Al₂SiTe (I4̄2d) was studied in DFT-HSE06, where its calculated lowest direct bandgap equals 1.58 eV and its calculated band gap including spin-orbit coupling equals 1.45 eV.